Computed values

Mn2B (dimanganese boride) [I4/mcm], at 6 GPa | PBEsol | calculated band gap 0.00 eV; vs expt.: Mn2B (phase not stated) at ambient pressure: band gap = 0 eV (a metal, no gap)
Cu2AlGaSe4 [I-4] | rSCAN | volume 21.7 A^3/atom